Simulation summary

## Al2BPAs2(11-20) slab [No. 156], 3.7 Å film
HISS+SOC results
remark: doubtful: it includes the strain energy of another functional's geometry
surface energy: 0.4 J/m²

## Ca3SeC3(11-20) slab [No. 187], 8.1 Å film
DFT-r2SCAN results
surface energy: 0.8 J/m²

## TaPt2 [Immm], (110) surface, 11.4 Å film
r²SCAN+SOC results
surface energy: 1.9 J/m²

## Ru4AuAl5(110) slab [No. 123], 8.6 Å film
DFT (LDA) results
remark: doubtful: it includes the strain energy of another functional's geometry
surface energy: 2.4 J/m²

## MnIrCoAl [F-43m], (110) surface, 4.1 Å film
DFT-PBEsol results
surface energy: 2.5 J/m²

## Mg2Pd3Sn2(11-20) slab [No. 160], 9.0 Å film
optPBE-vdW results
remark: doubtful: it includes the strain energy of another functional's geometry
surface energy: 1.0 J/m²

## GaAl2BN4 [I-4], (100) surface, 8.5 Å film
PET-MAD-S 1.6+D3(BJ) (machine-learned potential) results
surface energy: 5.3 J/m²

## InSn2Te3(11-20) slab [No. 164], 8.8 Å film
DFT-HSE06 results
remark: doubtful: it includes the strain energy of another functional's geometry
surface energy: 0.2 J/m²